Within GFN1-xTB (tight binding), alpha-TiO (remark: doubtful: it relaxed to a cell whose proportions differ from the given one's by over 8%) is found to have a DOS near E_F (about ±0.2 eV) of 1.282 states/eV per atom.
LiHgC12 (space group P6/mmm, no. 191) was studied in GGA-PBEsol, where its cell volume per atom equals 12.0 Å^3/atom.
Within PET-OMat-S (machine-learned potential), CoCu2Al6 (space group P-3m1, no. 164) is found to have a lowest ω_opt(Γ) (< 0 if imaginary) of 86.26 cm-1.
Within PET-OMAD-S+D3(BJ) (machine-learned potential), MgCdSn2O6 (space group R3, no. 146) is found to have a cell volume per atom of 11.9 Å^3/atom.
Within PBE+U, CaPrMn4O7 (space group C2, no. 5) is found to have a cell volume per atom of 14.5 Å^3/atom.
Within GGA-PBE, HfTi3O8 (space group P2/m) is found to have an enthalpy of formation of -3.08 eV per atom.
In5GaPAs5 (space group P3m1, no. 156) (-1.5% biaxial strain in the (0001) plane) was studied in GGA-PBEsol, where its a equals 4.169 Å, its c equals 20.96 Å, its D_calc equals 5.523 g/cm³, its average nearest-neighbour interatomic distance equals 2.552 Å, its smallest first-neighbour distance of phosphorus equals 2.540 Å and its first-shell P bond distance (max.) equals 2.552 Å.
Within r²SCAN, MoCo (space group R-3m, no. 166) (remark: not the ground state) is found to have a magnetization M of 0.80 μB per atom.
Within r²SCAN, HfGeSi4N8 (space group Pm) is found to have a hole effective mass (harmonic mean over directions) of 1.201 m0.
K2S (space group Fm-3m) was studied in LDA, where its D_calc equals 1.962 g/cm³, its average nearest-neighbour interatomic distance equals 3.118 Å, its a equals 7.200 Å and its average K-site bond length (4 nearest neighbors) equals 3.118 Å. In experiments on it, the density is 1.74 g/cm³ and a = 7.391 Å (antifluorite).
La2FeAlO6 (space group R-3, no. 148) (-4.5% uniaxial strain along [0001]) was studied in GGA-PBEsol, where its cell volume per atom equals 10.6 Å^3/atom.
Within GGA-PBE, AgInMo2O8 (space group I-4) (at 5 GPa) is found to have an effective mass of electrons of 0.94 m0.
Within GLLB-SC, hexagonal Ge2Sb2Te5 (space group P-3m1) (+2.4% shear strain between [0001] and [1-100]) is found to have a computed band gap E_g of 0.48 eV. As measured, unstrained Ge2Sb2Te5 (hexagonal, P-3m1) has an optical gap of 0.5 eV.
Within GGA-PBEsol, stannite-type Cu2MnSnSe4 is found to have a cell volume per atom of 22.9 Å^3/atom.
FeMn3Zn4 (space group P4/mmm, no. 123) (+3% biaxial strain in the (001) plane) was studied in PBE+rVV10L, where its DOS near E_F (about ±0.2 eV) equals 0.597 states/eV per atom, its spin polarization around the Fermi energy equals -40.83 % and its largest local magnetic moment (spin contribution) equals 2.906 μ_B.
Within GGA-PBE, In2Ga2Sb3P (space group R3m) (+2% biaxial strain in the (0001) plane) is found to have an a of 4.518 Å, a c of 43.18 Å, a D_calc of 4.995 g/cm³, an average nearest-neighbour interatomic distance of 2.681 Å, a smallest first-neighbour distance of phosphorus of 2.578 Å and a first-shell P bond distance (max.) of 2.677 Å.
ordered AlSe0.625S0.375 (space group Pm, no. 6) (+2.4% biaxial strain in the (001) plane, other dimensions held) was studied in PET-OMat-S+D3(BJ) (machine-learned potential), where its energy relative to the unstrained structure equals 9.804 meV/atom and its mean in-plane stress σ_∥ (positive = tensile) equals 2.652 GPa.
ordered Hf0.5Ti1.5N (space group Amm2, no. 38) (+1% uniaxial strain along [010]) was studied in GGA-PBEsol, where its DOS near E_F (about ±0.2 eV) equals 0.476 states/eV per atom, its energy relative to the unstrained structure equals 1.291 meV/atom and its uniaxial stress (tension positive) equals 3.453 GPa.
NbWS4 (space group Cm, no. 8) (-1.5% uniaxial strain along [010]) was studied in GFN1-xTB (tight binding), where its cell volume per atom equals 16.1 Å^3/atom.
Within r2SCAN+rVV10, Sn2SiGe3 (space group P3m1, no. 156) (+1% biaxial strain in the (0001) plane) is found to have a computed band gap E_g of 0.00 eV.
Within LDA, zinc-blende AlP (space group F-43m) is found to have a D_calc of 2.387 g/cm³, an average nearest-neighbour interatomic distance of 2.357 Å, an a of 5.443 Å and an average Al-site bond length (4 nearest neighbors) of 2.357 Å. In the lab, it shows a density of 2.42 g/cm³ and a = 5.47 Å (zincblende, 298 K).
FeSi-type OsSi (space group P213, no. 198) was studied in GGA-PBEsol, where its D_calc equals 13.54 g/cm³, its average nearest-neighbour interatomic distance equals 2.380 Å, its a equals 4.749 Å and its average Os-site bond length (13 nearest neighbors) equals 2.718 Å. In the lab, OsSi (P213) shows a density of 13.704 g/cm³ (X-ray) and a = 4.729 Å (cubic FeSi type, 300 K).
Zn2HfSiO6 (space group R3, no. 146) was studied in GGA-PBEsol, where its D_calc equals 7.106 g/cm³, its average nearest-neighbour interatomic distance equals 1.873 Å, its a equals 5.091 Å, its c equals 13.53 Å and its average Hf-site bond length (6 nearest neighbors) equals 2.081 Å.
Nb4MnC2S4 (space group P2/m) (+3% uniaxial strain along [100], other dimensions held) was studied in GGA-PBEsol, where its DOS near E_F (about ±0.4 eV) equals 0.465 states/eV per atom, its spin polarization around the Fermi energy equals -11.85 %, its largest local magnetic moment (spin contribution) equals 1.909 μ_B, its energy relative to the unstrained structure equals 9.805 meV/atom and its uniaxial stress (tension positive) equals 7.683 GPa.